Computed values

r2SCAN+rVV10 predicts that C14H17BrCl2N2S in P-1, #2 has a density of states effective mass for electrons of 5.2 m_0, an effective density of states at the conduction band edge at 300 K of 3e+20 cm⁻³, a splitting between the lowest and second-lowest conduction bands of 0.02 eV, a hole effective mass mp* of 17 m_0, a valence band DOS mass of 12 m_0 and an effective DOS Nv (T = 300 K) of 1.1e+21 cm⁻³. r2SCAN+U gives Na4NiTeO6 in P-1 an occupation n_3d per Ni atom of 8.2, a barycentre of the filled part of the Ni 3d band referenced to the valence band edge Ev of -2.47 eV, an occupation n_5s per Te atom of 0.7, a barycentre of the filled part of the Te 5s band referenced to the valence band edge Ev of -9.19 eV, an occupation n_5p per Te atom of 1.3 and a barycentre of the filled part of the Te 5p band referenced to the valence band edge Ev of -5.20 eV.